First-principles data

Within r2SCAN, Al_i (q = 0) in Sr4Mg3Al (P4/mmm) (32-atom supercell, elemental reference states) is found to have a formation enthalpy of 0.98 eV. Vac_O (q = 0) in Lu5Ge3O (P63/mcm) (36-atom supercell, elemental reference states) was studied in MACE-MPA-0 (machine-learned potential), where its formation enthalpy equals 6.29 eV.